DFT results

* reaction CH3C(C)O* + O* → CH2C(C)O* + OH* on the Ru(10-15) surface: optB88-vdW//rev-vdW-DF2 (remark: the same calculation in rev-vdW-DF2 missed its lab check) ETS − EIS, with the reactants adsorbed separately as the initial state 1.30 eV
* reaction CCCHCHCC* + O* → CCCHCCC* + OH* on the Mo(321) surface: optB88-vdW//rev-vdW-DF2 (remark: the same calculation in rev-vdW-DF2 missed its lab check; a much lower path may exist) ETS − EIS, with the reactants adsorbed separately as the initial state 2.20 eV
* the reaction Ta(CH3)3Cl* + Al(CH3)2Cl2* → Ta(CH3)4Cl* + Al(CH3)Cl2* on Al-terminated Al3Ta(110): optB88-vdW//rev-vdW-DF2 (remark: the same calculation in rev-vdW-DF2 missed its lab check; the saddle is only one stage's, and another may be higher; DFT didn't follow the whole path) ETS − EIS, with the reactants adsorbed separately as the initial state 1.91 eV
* reaction CH3CH2C(O)CHCHCHCH* + O* → CH3CHC(O)CHCHCHCH* + OH* on the Ir(111) surface: rev-vdW-DF2 (remark: this method missed its lab check; the barrier may be too low, as DFT didn't follow the whole path) ETS − EIS, with the reactants adsorbed separately as the initial state 0.85 eV